The reaction O-[C6H11]* + Ru(EtCp)2 → O-Ru(EtCp)* + [C6H11]EtCp (Ru(EtCp)2 = bis(ethylcyclopentadienyl)ruthenium) at a full inhibitor layer of 3-hexyne (bound by hexyne + H* → C6H11*; 2.7 per nm²), less one molecule per cell, on amorphous MoO3 with 4.1 OH per nm² (a model of molybdenum's native oxide) (1.46 nm² cell) was studied in r²SCAN+rVV10 (remark: one patch of a glass that a learned potential made), where its distance between the two reacting carbon atoms at the transition state equals 2.22 Å, its d(Ru–O) of the reacting pair at the TS equals 2.12 Å, its d(C–O) of the reacting pair at the TS equals 1.36 Å, its shortest reacting Ru–C distance at the TS (of 5) equals 2.16 Å and its largest of 5 reacting Ru–C interatomic distances at the saddle point equals 2.97 Å.